Computed values

1. Rb₂TeBr₄I₂ in I4/m, (101) face, 6.4 Å film: DFT-HSE06 avg. NN distance r_NN 2.946 Å, extent of the slab's atomic coordinates along the surface normal 3.670 Å, shortest interatomic contact 2.714 Å
2. Ru₄Rh₃ in P6₃/m, (0001) face, 4.3 Å film: DFT-r2SCAN avg. NN distance r_NN 2.519 Å, extent of the slab's atomic coordinates along the surface normal 2.138 Å, shortest interatomic contact 2.495 Å
3. SrVCoP₂ in I-4m2, (100) face, 3.8 Å film: DFT-PBEsol avg. NN distance r_NN 2.370 Å, extent of the slab's atomic coordinates along the surface normal 4.330 Å, shortest interatomic contact 2.170 Å
4. Sc2SbSe in R-3m, (11-20) surface, 9.9 Å film: DFT-PBEsol avg. NN distance r_NN 2.699 Å, extent of the slab's atomic coordinates along the surface normal 8.446 Å, shortest interatomic contact 2.586 Å